RbCd4As3 (space group R-3m, No. 166), point defect P_As (8-fold site), 1-in-12 replacement by r²SCAN → density of states within about 0.4 eV of the Fermi level 0.047 states/eV per atom
Rb2BiAsO6 (space group Fm-3m, No. 225) by LDA → density of states within about 0.4 eV of the Fermi level 0.573 states/eV per atom, shear modulus (Hill average) 78.76 GPa, Young's modulus (Hill average) 174.4 GPa, highest zone-centre vibration of the computed cell 520.9 cm⁻¹, energy of mixing from RbBiO3 and RbAsO3 in the Pm-3m structure -50.66 meV/atom, Poisson's ratio (Hill average) 0.107
RuIr3Ni2Si3 (space group P3m1, No. 156) by GGA-PBEsol → density of states within about 0.4 eV of the Fermi level 0.686 states/eV per atom
Be5Fe2Al4 (space group C2/m, No. 12), point defect Zn_Be (site 3 of 3), 1-in-15 replacement by vdW-DF-cx → density of states within about 0.4 eV of the Fermi level 0.380 states/eV per atom
WVSe2Te2 (space group P-6m2, No. 187) by optB88-vdW → density of states within about 0.4 eV of the Fermi level 0.316 states/eV per atom, spin polarisation near the Fermi level -26.14 %, largest spin moment on one atom 0.936 μB
NbMoS4 (space group P-6m2), neutral S-on-Nb antisite, 24-atom cell by PBE+D3(BJ) → density of states within about 0.4 eV of the Fermi level 0.205 states/eV per atom
HfTaB4 (space group Immm) by GGA-PBE → density of states within about 0.4 eV of the Fermi level 0.228 states/eV per atom
BaCd2Sb2 (space group P-3m1, No. 164) by GGA-PBEsol → density of states within about 0.4 eV of the Fermi level 0.052 states/eV per atom
NbVCO (space group R3m, No. 160) by r²SCAN → density of states within about 0.4 eV of the Fermi level 0.448 states/eV per atom
TaMoS2Te2 (space group P-6m2, No. 187), point defect Sb_Mo, 1-in-4 replacement by LDA (remark: doubtful) → density of states within about 0.4 eV of the Fermi level 0.582 states/eV per atom
ordered Sn0.25Ge0.625Si0.125 (space group P3m1, No. 156), point defect P_Ge (site 1 of 5), 5% P doping by GGA-PBEsol (remark: doubtful) → density of states within about 0.4 eV of the Fermi level 0.175 states/eV per atom
IrCoPd2As2 (space group Pmn21) by LAK → density of states within about 0.4 eV of the Fermi level 0.354 states/eV per atom